Simulation summary

the lithium nickel oxide Li2NiO2 (#71) was studied in PET-OMat-S (machine-learned potential), where its orientation-averaged phonon thermal conductivity at 300 K equals 17.17 W/(m·K) and its κl,avg (300 K, no isotope scattering) equals 17.78 W/(m·K).